PET-OMat-S (machine-learned potential) gives AlGa3In2N6 [Cm] an elastic Debye temperature of 541.4 K.
GGA-PBE predicts that TaSiC2 [P-4m2] has a volume of 12.5 Å³ per atom.
MACE-MPA-0 (machine-learned potential) gives In4P2AsSb [R3m] (remark: without LO-TO splitting) a highest zone-center phonon frequency of 304 cm⁻¹.
GGA-PBEsol gives Al5BN6 [P3m1] a volume of 9.8 Å³ per atom.